We ran r2SCAN+rVV10 on the (201) surface of irarsite (IrAsS) in P2$_1$3 and found that its surface energy is 2.13 J/m2.

We ran r2SCAN meta-GGA on the (0001) surface of YGe$_6$Te$_2$ in R$\bar{3}$m and found that its surface energy is 0.05 J/m2.

We ran r2SCAN+rVV10 on the (110) surface of C in Immm and found that its surface energy is 0.10 J/m2. Measurements on C (graphite, P63/mmc) find a mean surface energy of 0.11 J/m² (powder).

When the (110) surface of Zn$_7$PtTa$_{16}$O$_{48}$ in C2/m is calculated with r2SCAN meta-GGA, the surface energy is 1.01 J/m2.

We ran r2SCAN meta-GGA on the (20$\bar{2}$5) surface of LiNbO3-type PbZnO$_3$ in R3c (remark: may be polar) and found that its surface energy is 1.35 J/m2.

When the (11$\bar{3}$) surface of Ti$_4$TaW$_5$N$_{10}$ in Cm is calculated with r2SCAN meta-GGA, the surface energy is 2.78 J/m2.

We ran r2SCAN+rVV10 on the (100) surface of LiCuGaAlS4 in I-4 and found that its surface energy is 0.92 J/m2.

When the (221) surface of Hf$_3$GeO$_8$ in P$\bar{4}$3m is calculated with r2SCAN meta-GGA, the surface energy is 1.65 J/m2.

When the (01$\bar{1}$2) surface of calcite-type ScBO$_3$ is calculated with GGA-PBEsol, the surface energy is 0.98 J/m2.

When the (310) surface of MgZn$_2$Se$_3$ in Cmc2$_1$ is calculated with r2SCAN meta-GGA, the surface energy is 0.41 J/m2.

We ran r2SCAN meta-GGA on the (120) surface of TaNb$_{11}$Si$_{11}$B in Amm2 and found that its surface energy is 1.78 J/m2.

When the (001) surface of Mg$_2$InO$_2$(BO$_3$) in Pbam is calculated with r2SCAN+rVV10, the surface energy is 1.43 J/m2.

We ran r2SCAN meta-GGA on the (010) surface of Ti2NiPd5 in Cmcm (no spin) and found that its surface energy is 1.97 J/m2.

When the (100) surface of Ca2Al2O5 in Pmna is calculated with r2SCAN meta-GGA (remark: perhaps lowered by a distortion), the surface energy is 0.88 J/m2.

We ran r2SCAN meta-GGA on the (111) surface of Ti$_3$Mo$_2$Tc$_2$ in Cmcm and found that its surface energy is 2.84 J/m2.

When the (114) Ba2 O6 Ta1 Th1 surface in I4/m is calculated with r2SCAN meta-GGA, the surface energy is 0.87 J/m2.

We ran r2SCAN+rVV10 on the (102) surface of chalcopyrite LiInTe$_2$ and found that its surface energy is 0.45 J/m2.

We ran r2SCAN meta-GGA on the (10$\bar{1}$) surface of La$_5$Al$_3$Ti$_3$O$_{18}$ in P$\bar{1}$ (remark: may be polar) and found that its surface energy is 1.50 J/m2.

When the (1$\bar{1}$0) surface of AgMg$_8$Cd$_7$Te$_{16}$ in P1 is calculated with r2SCAN meta-GGA, the surface energy is 0.29 J/m2.

When the (11-1) surface of Zr2ON2 in C2/c is calculated with GGA-PBEsol, the surface energy is 1.44 J/m2.

When the (110) surface of L12 Zr$_3$Al is calculated with r2SCAN meta-GGA, the surface energy is 1.97 J/m2.

When the (01$\bar{1}$1) surface of HfTiW$_2$C$_4$ in P$\bar{3}$m1 is calculated with r2SCAN meta-GGA, the surface energy is 2.97 J/m2.

We ran r2SCAN+U on the (01-12) surface of Al4Mo2O9 in P-3c1 and found that its surface energy is 1.68 J/m2.

We ran r2SCAN+rVV10 on the (101) As1 Br3 Rb4 surface in P21 and found that its surface energy is 0.19 J/m2.

When the (10$\bar{1}$7) surface of InGeTe$_2$ in R$\bar{3}$m is calculated with r2SCAN+rVV10, the surface energy is 0.39 J/m2.

When the (321) surface of Th$_3$P$_4$ in I$\bar{4}$3d is calculated with r2SCAN meta-GGA, the surface energy is 1.27 J/m2.

We ran r2SCAN meta-GGA on the (001) surface of SrPb$_2$Cd$_2$S$_3$F$_4$ in C2 and found that its surface energy is 0.41 J/m2.

We ran r2SCAN+rVV10 on the (001) surface of RbRh$_4$Ge$_3$ in P4/mmm and found that its surface energy is 0.53 J/m2.

We ran r2SCAN meta-GGA on the (100) surface of CaCu7O12 in Im-3 and found that its surface energy is 1.28 J/m2.

When the (10$\bar{1}$7) surface of KNdTeSe in R3m is calculated with r2SCAN+rVV10, the surface energy is 0.49 J/m2.

When the (01$\bar{1}$8) surface of Zr$_{15}$Ag$_2$Hg$_2$Sb in R$\bar{3}$c is calculated with r2SCAN+rVV10, the surface energy is 2.02 J/m2.

We ran r2SCAN+rVV10 on the (20-1) Cd2 Cl6 Ru1 surface in C2/m and found that its surface energy is 0.27 J/m2.